We ran PBEsol on iron at the titanium position in tetragonal zinc orthotitanate (substituted fraction x = 1/4) and found that its cell spin magnetic moment is 2 μ_B and its maximum site-projected spin moment is 1.726 μ_B.

When the (110) face of WIr₃Co₂ (space group C2/m, #12) (5.1 Å thick) is calculated with r2SCAN, the electron work function is 4.69 eV.

We ran r2SCAN on vanadium at the titanium position (site 2 of 2) in Ti₂Ir₃Rh₃ (space group P6̄m2, #187) (substituted fraction x = 1/6) and found that its substitution energy is 0.91 eV.

We ran PBEsol on W₃Al₈ (space group C2/m, #12) and found that its theoretical band gap is 0.00 eV.

When Ca₂WO₃F₄ (space group Cc, #9) is calculated with r2SCAN, the theoretical band gap is 3.84 eV.

We ran r2SCAN on zinc at the copper position in orthorhombic copper germanate (space group Pmma, #51) (substituted fraction x = 1/6) (remark: not the ground state; doubtful: it includes the strain energy of another functional's geometry) and found that its substitution energy is -1.66 eV.

When the (110) face of Hf₂PdCu (space group P4/mmm, #123) (4.6 Å thick) is calculated with PBEsol, the surface formation energy is 1.90 J/m2.

When phosphorus at the selenium position (site 2 of 2) in ordered Cd₀.₅Zn₀.₅Se₀.₅Te₀.₅ (space group I2₁2₁2₁, #24) (substituted fraction x = 1/8) is calculated with PBEsol, the substitution energy is 1.63 eV.

When the (100) face of ordered ZrIn₀.₅Al₀.₅ (space group I4/mmm, #139) (8.6 Å thick) is calculated with r2SCAN, the electronic DOS in a window of about ±0.2 eV centered on the Fermi energy is 0.893 states/eV per atom.

We ran HSE06 on the (100) face of PtAu₃In₂ (space group C2/m, #12) (6.3 Å thick) and found that its electron work function is 4.37 eV.

When a neutral Cu-on-Si antisite in CaCu6Si2 (space group P4/mmm) (36-atom cell, from the pure elements) is calculated with SevenNet-0 (machine-learned potential), the formation energy is 0.51 eV.

When a neutral Cl vacancy in ZrCl2I2 (space group P2/c) (30-atom cell) is calculated with r2SCAN+D3(BJ), the cell spin magnetic moment is 1 μ_B and the maximum site-projected spin moment is 0.455 μ_B.

We ran PBEsol on a neutral silver monovacancy in Ni₄AgAl₅ (space group P4/mmm, #123) (supercell size: 40 atoms) and found that its electronic DOS in a window of about ±0.4 eV centered on the Fermi energy is 0.377 states/eV per atom.

When cadmium at the calcium position in antiperovskite Ca₃TlN (substituted fraction x = 1/24) is calculated with HSE06 (remark: doubtful), the electronic DOS in a window of about ±0.4 eV centered on the Fermi energy is 0.530 states/eV per atom.

When ScMnRh₂ (space group Fm3̄m, #225) is calculated with SevenNet-l3i5 (machine-learned potential), the isotropic shear modulus μ (Hill approximation) is 37.59 GPa, the Young's modulus (Voigt–Reuss–Hill average) is 103.9 GPa, the single-crystal elastic constant C11 is 172.5 GPa, the single-crystal elastic constant C12 is 134.6 GPa, the single-crystal elastic constant C44 is 59.29 GPa and the isotropic Poisson ratio (VRH) is 0.382.

When tantalum at the molybdenum position in a sheet of MgTeMoO₆ (substituted fraction x = 1/4) is calculated with r2SCAN, the cell spin magnetic moment is 1 μ_B and the maximum site-projected spin moment is 0.220 μ_B.

We ran HISS on TaRuCoGa (space group F4̄3m, #216) and found that its total magnetic moment per atom is 0.25 μB/atom.

When Mn₃Fe₂Ge₃ (space group Fmmm, #69) is calculated with PBEsol, the electronic DOS in a window of about ±0.4 eV centered on the Fermi energy is 0.859 states/eV per atom, the spin polarisation near the Fermi level is -5.31 %, the maximum site-projected spin moment is 2.321 μ_B, the MCA energy (positive for easy-axis anisotropy) is 0.003 meV/atom, the MAE density (easy axis if positive) is 0.038 MJ/m³ and the mL (most magnetic element) is 0.013 μ_B.

When tantalum at the scandium position (site 1 of 2) in Sc₆SnSe₅ (space group C2/m, #12) (substituted fraction x = 1/24) is calculated with r2SCAN, the electronic DOS in a window of about ±0.4 eV centered on the Fermi energy is 0.513 states/eV per atom.

We ran LDA on the (112̄0) face of LaNiGe (space group P6₃/mmc, #194) (8.2 Å thick) and found that its electron work function is 3.84 eV.

We ran PBEsol on lead at the aluminum position in La₅Pd₂Al (space group Fmmm, #69) (substituted fraction x = 1/4) and found that its electronic DOS in a window of about ±0.4 eV centered on the Fermi energy is 1.207 states/eV per atom.

We ran r2SCAN+D3(BJ) on a sheet of NbNi2Te2Se (space group P21/m) (1 layer) and found that its avg. NN distance rNN is 2.484 Å, its distance between the outermost atomic planes is 3.822 Å, its unit cell dimension a is 3.534 Å and its unit-cell parameter b is 10.72 Å.

When La₆InPb₂ (space group P6̄2m, #189) is calculated with PBEsol, the electronic DOS in a window of about ±0.4 eV centered on the Fermi energy is 1.303 states/eV per atom.

When tin at the bismuth position (3-fold site) in Bi₂OS₂ (space group Cmc2₁, #36) (substituted fraction x = 1/12) is calculated with PBEsol (remark: doubtful: the moment doesn't fit the electron count, so bands are partly filled on this k-mesh), the cell spin magnetic moment is 0.678 μ_B and the maximum site-projected spin moment is 0.085 μ_B.

When ordered Sr₀.₇Ca₀.₃ (space group P1̄, #2) is calculated with r2SCAN, the electronic DOS in a window of about ±0.4 eV centered on the Fermi energy is 1.165 states/eV per atom.

We ran MS-PBEl on Mo₆BiSe₈ (space group R3̄, #148) and found that its electronic DOS in a window of about ±0.4 eV centered on the Fermi energy is 0.388 states/eV per atom.

We ran r2SCAN+SOC on the (110) surface of Zr8C3N2 (space group C2/m) (16.7 Å film) and found that its electronic DOS in a window of about ±0.2 eV centered on the Fermi energy is 0.561 states/eV per atom.

When ordered KIrTe₁.₅Se₀.₅ (space group Cm, #8) is calculated with PBEsol, the volume is 26.4 A^3/atom.

We ran EAM (force field) on MgNi₄Ag₄ (space group I4/mmm, #139) and found that its volume is 15.4 A^3/atom.

We ran MACE-MPA-0 (machine-learned potential) on Al substituting for Ge (4-fold site) in Sr2AgGa4Ge3 (space group C222) (1 in 9) (remark: doubtful) and found that its substitution energy is -0.24 eV.

When GaMoO₄F (space group P4/nmm, #129) is calculated with HSE06, the theoretical Eg^dir is 4.583 eV.

When the (010) face of AgInSe₂ (silver indium diselenide) (space group Pna2₁, #33) (4.3 Å thick) is calculated with HSEsol, the theoretical Eg^dir is 2.507 eV. In experiments on bulk AgInSe2 (I-42d), the band gap is 1.2 eV.